DFT results

- Cs2Fe2Cl3I3 (Cm): GGA-PBE density 4.016 g/cm³, mean distance to the nearest neighbour 2.840 Å, lattice constant a 14.03 Å, lattice constant b 8.161 Å, lattice constant c 6.254 Å, β of the conventional cell 92.78 °